cubic VW intermetallic (Fd-3m, No. 227), neutral vanadium-on-W antisite, calculated in a cell of 32 atoms by HSE06 -> density of states within about 0.4 eV of the Fermi energy 0.849 states/eV per atom
monoclinic Fe3Ni2Cu intermetallic (C2, No. 5) by PBEsol -> density of states within about 0.4 eV of the Fermi energy 0.961 states/eV per atom, electron spin polarization in an energy window around E_F -46.34 %, largest on-site spin moment 2.577 μB
NiHg4 (Im-3m), neutral Hg-on-Ni antisite, 25-atom cell by PBEsol -> density of states within about 0.4 eV of the Fermi energy 0.272 states/eV per atom
rhombohedral Ti4NbMo3C4 (titanium niobium molybdenum carbide) (R3m, No. 160), neutral H interstitial defect (H(i)), calculated in a cell of 24 atoms by HSE06 -> density of states within about 0.4 eV of the Fermi energy 0.540 states/eV per atom
Mn5Si3 (P63/mcm), Cu substituting for Mn (15-fold site), 1 in 20 by r2SCAN -> density of states within about 0.4 eV of the Fermi energy 0.553 states/eV per atom, electron spin polarization in an energy window around E_F 0.23 %, largest on-site spin moment 3.041 μB
tetragonal Rh2PtAl intermetallic (I-4m2, No. 119), substitutional Pb impurity at the Al site (PbAl), 1 of 8 replaced by HSE06 -> density of states within about 0.4 eV of the Fermi energy 0.717 states/eV per atom
orthorhombic Sr2Au5Al5 intermetallic (Pmmm, No. 47), substitutional Ag impurity at the Au site (AgAu) (next to 6 Al), 1 of 10 replaced by HSE06 -> density of states within about 0.4 eV of the Fermi energy 0.312 states/eV per atom
cubic MgTaRuCo intermetallic (F-43m, No. 216), substitutional Ir impurity at the Co site (IrCo), 1 of 8 replaced by LDA -> density of states within about 0.4 eV of the Fermi energy 0.330 states/eV per atom
tetragonal CaPd4P2 (calcium palladium phosphide) (P42/mnm, No. 136), substitutional La impurity at the Ca site (LaCa), dopant: La, 25% by HISS -> density of states within about 0.4 eV of the Fermi energy 0.303 states/eV per atom
PtTaS2Se2, ultrathin sheet by PBEsol -> density of states within about 0.4 eV of the Fermi energy 0.481 states/eV per atom
tetragonal Zr3Mn2Au intermetallic (P4/mmm, No. 123), neutral Mn-on-Zr antisite (MnZr) (13-fold site), calculated in a cell of 24 atoms by HSE06 -> density of states within about 0.4 eV of the Fermi energy 0.640 states/eV per atom, electron spin polarization in an energy window around E_F -16.95 %, M_tot per cell 25.3 μB, largest on-site spin moment 4.268 μB
monoclinic Zr3Ti4NiSi8 (zirconium titanium nickel silicide) (Pm, No. 6), neutral Zr vacancy defect (VZr) (site 2 of 3), calculated in a cell of 32 atoms by HSE06 -> density of states within about 0.4 eV of the Fermi energy 0.360 states/eV per atom
monoclinic Pt3CuAl8 intermetallic (C2/m, No. 12), substitutional Au impurity at the Pt site (AuPt) (site 2 of 2), 1 of 9 replaced by vdW-DF -> density of states within about 0.4 eV of the Fermi energy 0.362 states/eV per atom
Pt2Co4NiIr3Al10 (Cm) by PBEsol -> density of states within about 0.4 eV of the Fermi energy 0.463 states/eV per atom, electron spin polarization in an energy window around E_F 4.66 %, largest on-site spin moment 0.770 μB
tetragonal HfRh2Ag intermetallic (P4/mmm, No. 123), neutral Hf-on-Ag antisite (HfAg), calculated in a cell of 32 atoms by SG4 (remark: doubtful) -> density of states within about 0.4 eV of the Fermi energy 0.489 states/eV per atom
ThSi2-type yttrium disilicide, substitutional Pb impurity at the Si site (PbSi), 1 of 20 replaced by OFR2 -> density of states within about 0.4 eV of the Fermi energy 0.407 states/eV per atom
hexagonal Y5As3 (yttrium arsenide) (P63/mcm, No. 193) by r2SCAN -> density of states within about 0.4 eV of the Fermi energy 0.664 states/eV per atom
tetragonal FeRh2S4 (iron rhodium sulfide) (I41/amd, No. 141) by r2SCAN -> density of states within about 0.4 eV of the Fermi energy 0.605 states/eV per atom
La2Pd3AuSb4 (P-4m2) by r2SCAN -> density of states within about 0.4 eV of the Fermi energy 0.363 states/eV per atom
hexagonal ScAuAl intermetallic (P-62c, No. 190) by r2SCAN -> density of states within about 0.4 eV of the Fermi energy 0.428 states/eV per atom
rhombohedral SrY4Se5 (strontium yttrium selenide) (R-3m, No. 166), substitutional Lu impurity at the Y site (LuY) (site 2 of 2), dopant: Lu, 25% by HSE12 -> density of states within about 0.4 eV of the Fermi energy 0.321 states/eV per atom
Be7FeCu8 (Fd-3m), far pair by SOGGA -> density of states within about 0.4 eV of the Fermi energy 0.394 states/eV per atom, electron spin polarization in an energy window around E_F -33.51 %, M_tot per cell 3.68 μB, largest on-site spin moment 1.968 μB
monoclinic FePd8Ni2 intermetallic (C2/m, No. 12) by r2SCAN (remark: doubtful) -> density of states within about 0.4 eV of the Fermi energy 0.837 states/eV per atom
MgRh2Al (Fm-3m) by PBEsol (remark: doubtful) -> density of states within about 0.4 eV of the Fermi energy 0.347 states/eV per atom